Computed values

Task: estimate the hybrid DFT (HSE06) result for L10 MnPd (-0.5% (001) biaxial strain).
Answer: net spin moment 0.00 μ_B/atom

Q: What does DFT-PBEsol give for ordered Ti₀.₂₅Zr₀.₇₅N (Pmmm, #47)?
A: The formation energy is -1.89 eV per atom.

Q: What does DFT (r2SCAN) give for In₆AlAs₇ (R3m, #160)?
A: The reciprocal of the direction-averaged inverse hole effective mass is 0.065 m₀.

Task: estimate the MACE-MPA-0 (machine-learned potential) result for La3Y3InGa2Ge3 (C2).
Answer: formation energy -0.73 eV per atom